First-principles data

With r²SCAN+rVV10, we obtain for pristine hexagonal-phase La$_2$O$_3$(0001) slab after HBr adsorption at 3.3 per nm² (1.20 nm² cell) (remark: a rebuilt layer, which a real surface needn't reach; from a provisional projection) a mean ICOHP per H–O bond, added H with 1 O neighbours of -9.39 eV and a mean BO(H–O) by ICOBI, added H bonded to 1 O of 0.82. Calculations on an Al/Cu-terminated θ-CuAl$_2$(101) slab with adsorbed CH$_3$O (1.41 nm² cell) with r²SCAN+rVV10//rev-vdW-DF2 (remark: not checked against measurements; lies above a mixture of thinner and denser layers in rev-vdW-DF2) yield a coverage-dependent average formation energy per adsorbate, θ = 2.8 nm⁻², relative to CH$_4$, H$_2$O and H$_2$ in the gas phase of -0.19 eV. With detailed balance with unit sticking on RPBE//rev-vdW-DF2, we obtain for Al(CH$_3$)F$_2$ on the (100) surface of rhodium (remark: the same calculation in rev-vdW-DF2 missed its lab check on binding energies; some starts fell apart, so it may be short-lived) a desorption rate constant at 200 °C, log10(k/s⁻¹) of 12.1, a desorption rate constant at 300 °C, log10(k/s⁻¹) of 12.8 and a desorption rate constant at 400 °C, log10(k/s⁻¹) of 13.2. Calculations on a regular Si–O bond near the SiO$_2$/Si$_{0.75}$Ge$_{0.25}$(001) interface, with the Si$_{0.75}$Ge$_{0.25}$ strained to Si (0.6 Å into the Si0.75Ge0.25 from interface 1, total charge 0, reaction: Si-O + NH3 → Si-NH2 + H-O) with HSE06 (remark: one path at one site in one model; the bonds that change differ from those named; not checked against measurements) yield an initial-state energy relative to the isolated neutral site and gas-phase NH$_3$ of 0.57 eV, a ΔE$_{TS}$ vs. neutral site + NH$_3$(g) of 2.33 eV and a FS energy referenced to the separated reactants, neutral site and gas-phase NH$_3$ of 2.09 eV. Calculations on an O atom (bonded to 1 In and 3 Ga; 2.72 Å from the defect) at an O vacancy holding two H (charge 0; as two H on metals; the missing O was bonded to 2 In and 1 Ga; nearest metals Ga at 1.9 Å, Ga at 2.7 Å, In at 2.9 Å, Ga at 3.2 Å and In at 3.3 Å) in amorphous In-Ga mixed oxide with a molar In-to-Ga ratio of 1:2 with HSE06 on r²SCAN geometries (remark: such values missed their lab check; a learned potential made the glass) yield a C_Q(¹⁷O) of 3.01 MHz. Calculations on a 4-atom Mn cluster on monolayer MoTe2 (lowest heaped or upright form) with r²SCAN+rVV10 yield a r$_{min}$(Mn-Mn) within the cluster of 2.64 Å, a nearest-neighbour distance to surface Te of 2.74 Å, a Q$_{Bader}$ of the cluster of 1.10 e, a net Hirshfeld spin moment of the cluster of 8.6 μB and a cluster–substrate binding energy excluding the relaxation of the detached cluster (positive = bound) of 2.19 eV. Calculations on cubic Co(557) surface [Fm$\bar{3}$m] (unreconstructed, vicinal to (111)) with r²SCAN+rVV10 on rescaled PBEsol geometries (remark: not checked against measurements) yield a γ$_{surf}$ of 2.9 J/m². Measurements on Co (Fm-3m) find a mean surface energy of 1.95 J/m² (solid-vapour, near melting point). Calculations on a regular Hf-O bond near the interface of HfO2 on In-terminated InAs(001) (3.2 Å into the amorphous HfO2 from interface 1, the upper cation-terminated (001) face of InAs against HfO2, total charge 0, reaction: among the atoms of Hf-O + H2, a step that breaks In-O, In-O, O-Hf, O-Hf, Hf-O and H-H and forms In-O, In-H, O-Hf, O-H, O-Hf, Hf-O and Hf-O) with r²SCAN + harmonic transition-state theory (remark: one path at one site in one model; a more direct path may be much lower; only H's modes are counted; no tunnelling; not checked against measurements) yield a ratio of forward rate constants for H and D, k$_f$(H)/k$_f$(D), at 125 °C of 2.5, a ratio of forward rate constants for H and D, k$_f$(H)/k$_f$(D), at 400 °C of 2.1, a k$_H$/k$_D$ for the reverse reaction at 125 °C of 2.8 and a k$_H$/k$_D$ for the reverse reaction at 400 °C of 2.1.